DFT results

Crystal  Case  Method  Remark  Isotropic hyperfine coupling constant of ¹⁷⁷Hf [MHz]  Axial part (A∥ − A_iso)/2 of the ¹⁷⁷Hf hyperfine tensor [MHz]
monoclinic HfO2  F(O)-Zr(Hf), charge 0, spin 1/2, on the O site with 3 Hf at a mean 2.08 Å, about C1 symmetry, nucleus: Hf with 7 O at 2.05 to 2.25 Å, 3.36 Å from the atom with the most spin  DD-PBE0 on HSE06 geometries  hardly checked against measurements for such a metal; the isotropic part lacks core polarization  16.7  -0.44